Calculations on C2Cl4N3Bi (Cmcm) with r2SCAN+D3(BJ) yield a density of states within about 0.4 eV of the Fermi level of 0.478 states/eV per atom.
With r2SCAN meta-GGA, we obtain for PbSi5C3Ge3 (P3m1) (on the lattice of SnSi5C3Ge3) (remark: doubtful) a density of states within about 0.4 eV of the Fermi level of 0.191 states/eV per atom.